[DFT-r2SCAN] rock-salt ILi: TO phonon frequency at Γ = 125 cm⁻¹ [measured: zone-centre TO phonon = 144 cm⁻¹ (NaCl structure)]